DFT results

## K2Pb2O3 (I213), Cl substituting for O, 1 in 12
PBEsol results
substitutional energy: 1.20 eV

## trigonal Li₂UN₂ (P3̄m1, no. 164), (112̄0) slab, 6.9 Å thick film
mBEEF results
remark: doubtful: it includes the strain energy of another functional's geometry
surface energy per unit area: 1.03 J/m²

## orthorhombic ScHf₂Al₃ (Imma, no. 74)
rev-vdW-DF2 results
remark: doubtful: it includes the strain energy of another functional's geometry
E_f: -0.43 eV per atom

## trigonal HfWSi₂C₄ (P3m1, no. 156)
r²SCAN results
density of states N(E) averaged over approximately E_F ± 0.4 eV: 0.247 states/eV per atom

## tetragonal Ca₂IrCuN (P4/mmm, no. 123), Sn_Ir, on 1 of 6 sublattice sites
r²SCAN results
a-axis length: 4.956 angstrom
unit-cell edge length c: 3.877 angstrom
⟨d⟩ from the doped site to its 2 NNs: 2.239 angstrom
volume change per atom: 2.372 %

## wurtzite ZnO (P63mc), Zr substituting for Zn, 1 in 18
TASK results
reflectance (589 nm): 0.668 %
index of refraction n for 589 nm light: 0.965
absorption index k at 589 nm: 0.157
index of refraction n for 193 nm light: 1.986
absorption index k at 193 nm: 0.415

## rhombohedral Fe₂Co₂Al (R3̄m, no. 166), (101̄1) slab, 9.9 Å thick film
r²SCAN results
surface energy per unit area: 2.79 J/m²

## tetragonal Zr₂WSi₂ (P4/mbm, no. 127), neutral V_Si, 30-atom supercell, referenced to the pure elements
PBEsol results
E_form: 3.67 eV

## NiTeS, two-dimensional crystal
LDA results
remark: doubtful
electron work function: 4.55 eV

## tetragonal Mg₃Sc₄Al (P4/mmm, no. 123)
PBEsol results
remark: without LO-TO splitting
ω_max(Γ): 275 cm-1

## trigonal Ba₅Ta₄O₁₅ (P3̄m1, no. 164), Cd_Ta (3-fold site), on 1 of 4 sublattice sites
HSE06 results
remark: doubtful
theoretical largest energy gap near the Fermi level: 2.088 eV
experimental value: undoped Ba5Ta4O15 (hexagonal layered perovskite, P-3m1): optical gap = 3.97 eV (powder, 298 K, UV-vis diffuse reflectance)

## rhombohedral SnSb₂Te₄ (R3̄m, no. 166), Ag_Sb, on 1 of 8 sublattice sites
LDA results
remark: doubtful: it includes the strain energy of another functional's geometry
substitutional energy: 0.53 eV

## TiAlN2 (I-42d), neutral Ti-on-Al antisite, 32-atom cell, from the pure elements
rMS-RPBEl results
remark: doubtful: it includes the strain energy of another functional's geometry
E_form: -0.80 eV

## orthorhombic YScInN₃ (Pmmn, no. 59), (010) slab, 9.4 Å thick film
LDA results
E_vac − E_CBM: 3.14 eV

## tetragonal ordered Sn₀.₁₂₅Ge₀.₂₅Si₀.₆₂₅ (P4̄2m, no. 111), neutral Ge_Si (next to 4 Si), 32-atom supercell, referenced to the pure elements
r²SCAN results
E_form: 0.00 eV

## Mo4Rh5Zn (P4/mmm), (101) surface, 5.4 Å film
HISS results
remark: doubtful: it includes the strain energy of another functional's geometry
surface energy per unit area: 2.90 J/m²